DFT results

Sc2GeTe4 (I-4m2) was studied in PBEsol, where its elastic modulus C44 equals 19.93 GPa, its Poisson's ratio (Hill) equals 0.253, its longitudinal sound velocity vl (polycrystalline) equals 4.053 km/s, its polycrystalline transverse sound velocity equals 2.331 km/s and its θD^el equals 253.9 K.
Within PET-MAD-S 1.6 (machine-learned potential), intermetallic PtCu8 (I4/mmm, No. 139) is found to have an elastic modulus C44 of 80.90 GPa, a Poisson's ratio (Hill) of 0.330, a longitudinal sound velocity vl (polycrystalline) of 4.497 km/s, a polycrystalline transverse sound velocity of 2.268 km/s and a θD^el of 330.8 K.
Within PET-MAD-S 1.6 (machine-learned potential), the rubidium tungsten chloride RbWCl6 (R-3m, No. 166) is found to have an elastic modulus C44 of 6.69 GPa, a Poisson's ratio (Hill) of 0.307, a longitudinal sound velocity vl (polycrystalline) of 2.454 km/s, a polycrystalline transverse sound velocity of 1.296 km/s and a θD^el of 142.1 K.
the cesium potassium selenide CsKSe (P4/nmm, No. 129) was studied in PET-OMat-S (machine-learned potential), where its elastic modulus C44 equals 5.05 GPa, its Poisson's ratio (Hill) equals 0.314, its longitudinal sound velocity vl (polycrystalline) equals 2.542 km/s, its polycrystalline transverse sound velocity equals 1.325 km/s and its θD^el equals 127.5 K.
Ba2AuP (R-3m) was studied in MACE-MPA-0 (machine-learned potential), where its elastic modulus C44 equals 11.88 GPa, its Poisson's ratio (Hill) equals 0.329, its longitudinal sound velocity vl (polycrystalline) equals 2.542 km/s, its polycrystalline transverse sound velocity equals 1.282 km/s and its θD^el equals 127.8 K.
IrRhCo2Al4 (P4/mmm) was studied in MACE-MPA-0 (machine-learned potential), where its elastic modulus C44 equals 130.1 GPa, its highest Γ-point phonon frequency of the simulation cell equals 421.9 cm-1, its excess enthalpy over a mechanical mixture of P4/mmm RhCoAl2 and P4/mmm IrCoAl2 equals 0.776 meV per atom, its Poisson's ratio (Hill) equals 0.276, its longitudinal sound velocity vl (polycrystalline) equals 6.441 km/s and its polycrystalline transverse sound velocity equals 3.583 km/s.
Within PET-OMat-S (machine-learned potential), the copper iron aluminum oxide Cu2FeAlO4 (P-3m1, No. 164) is found to have an elastic modulus C44 of 29.70 GPa, a Poisson's ratio (Hill) of 0.287, a longitudinal sound velocity vl (polycrystalline) of 6.638 km/s, a polycrystalline transverse sound velocity of 3.626 km/s and a θD^el of 550.7 K.
Within PET-OMat-S (machine-learned potential), Ag2ZnSiTe4 (I-4) is found to have an elastic modulus C44 of 21.88 GPa and a Poisson's ratio (Hill) of 0.330.
MAX-phase AlHf2C was studied in PET-MAD-S 1.6 (machine-learned potential), where its elastic modulus C44 equals 114.2 GPa, its Poisson's ratio (Hill) equals 0.169, its longitudinal sound velocity vl (polycrystalline) equals 5.303 km/s, its polycrystalline transverse sound velocity equals 3.348 km/s and its θD^el equals 432.4 K.
intermetallic Co2Pt3Ni (P-3m1, No. 164) was studied in EAM (force field), where its elastic modulus C44 equals 56.65 GPa, its Poisson's ratio (Hill) equals 0.370, its longitudinal sound velocity vl (polycrystalline) equals 4.334 km/s, its polycrystalline transverse sound velocity equals 1.971 km/s and its θD^el equals 282.2 K.
Within MACE-MPA-0 (machine-learned potential), the nickel tin antimonide Ni2SnSb (P-6m2, No. 187) is found to have an elastic modulus C44 of 70.13 GPa, a Poisson's ratio (Hill) of 0.292, a longitudinal sound velocity vl (polycrystalline) of 4.533 km/s, a polycrystalline transverse sound velocity of 2.459 km/s and a θD^el of 313.7 K.
intermetallic Fe4Co3Ni9 (R-3m, No. 166) was studied in PET-OMat-S (machine-learned potential), where its elastic modulus C44 equals 82.30 GPa and its Poisson's ratio (Hill) equals 0.265.
intermetallic AgIn4 (I4/mmm, No. 139) was studied in MACE-MPA-0 (machine-learned potential), where its elastic modulus C44 equals 3.50 GPa, its Poisson's ratio (Hill) equals 0.433, its longitudinal sound velocity vl (polycrystalline) equals 2.459 km/s, its polycrystalline transverse sound velocity equals 0.844 km/s and its θD^el equals 97.92 K.
Within PET-OMat-S (machine-learned potential), intermetallic ScTa4Fe5 (P4/mmm, No. 123) is found to have an elastic modulus C44 of 64.76 GPa, a Poisson's ratio (Hill) of 0.334, a longitudinal sound velocity vl (polycrystalline) of 4.758 km/s, a polycrystalline transverse sound velocity of 2.378 km/s and a θD^el of 325.5 K.
CuGa2Te4 (I-42m) was studied in PET-OMAD-S (machine-learned potential), where its elastic modulus C44 equals 23.40 GPa, its Poisson's ratio (Hill) equals 0.312, its longitudinal sound velocity vl (polycrystalline) equals 3.040 km/s, its polycrystalline transverse sound velocity equals 1.588 km/s and its θD^el equals 174.0 K.
In2TeSe (P63mc, No. 186) was studied in MACE-MPA-0+D3(BJ) (machine-learned potential), where its elastic modulus C44 equals 6.05 GPa and its Poisson's ratio (Hill) equals 0.311.
Within MACE-MPA-0 (machine-learned potential), intermetallic ZrInSn2 (P4/mmm, No. 123) is found to have an elastic modulus C44 of 14.84 GPa, a Poisson's ratio (Hill) of 0.345, a longitudinal sound velocity vl (polycrystalline) of 3.767 km/s, a polycrystalline transverse sound velocity of 1.833 km/s and a θD^el of 212.8 K.
intermetallic Ni2CuAl (R-3m, No. 166) was studied in MACE-MPA-0 (machine-learned potential), where its elastic modulus C44 equals 62.20 GPa and its Poisson's ratio (Hill) equals 0.316.
intermetallic FeCoPt4Ni4 (P4mm, No. 99) was studied in EAM (force field) (remark: doubtful: it relaxed to a cell whose proportions differ from the given one's by over 8%), where its elastic modulus C44 equals 103.0 GPa, its Poisson's ratio (Hill) equals 0.383, its longitudinal sound velocity vl (polycrystalline) equals 4.224 km/s, its polycrystalline transverse sound velocity equals 1.837 km/s and its θD^el equals 268.4 K.
Within PET-OMAD-S (machine-learned potential), the calcium aluminum nitride Ca4Al2N (I41/amd, No. 141) is found to have an elastic modulus C44 of 39.62 GPa, a Poisson's ratio (Hill) of 0.196, a longitudinal sound velocity vl (polycrystalline) of 6.393 km/s, a polycrystalline transverse sound velocity of 3.931 km/s and a θD^el of 452.6 K.
Within PET-OMAD-S (machine-learned potential), HfZrAuAg (P4mm) is found to have an elastic modulus C44 of 82.02 GPa, a Poisson's ratio (Hill) of 0.308, a longitudinal sound velocity vl (polycrystalline) of 4.033 km/s, a polycrystalline transverse sound velocity of 2.126 km/s and a θD^el of 264.9 K.
Within PET-OMAD-S (machine-learned potential), intermetallic Rh2PdAl3 (P4/mmm, No. 123) is found to have an elastic modulus C44 of 101.3 GPa and a Poisson's ratio (Hill) of 0.327.
Ti5WRu4 (P4/mmm) was studied in PET-OMAD-S (machine-learned potential), where its elastic modulus C44 equals 71.79 GPa, its Poisson's ratio (Hill) equals 0.311, its longitudinal sound velocity vl (polycrystalline) equals 5.766 km/s, its polycrystalline transverse sound velocity equals 3.020 km/s and its θD^el equals 413.6 K.
Mg2Pd3Sn (C2/m) was studied in PET-OMAD-S (machine-learned potential), where its elastic modulus C44 equals 30.41 GPa, its Poisson's ratio (Hill) equals 0.353, its longitudinal sound velocity vl (polycrystalline) equals 4.363 km/s, its polycrystalline transverse sound velocity equals 2.077 km/s and its θD^el equals 275.4 K.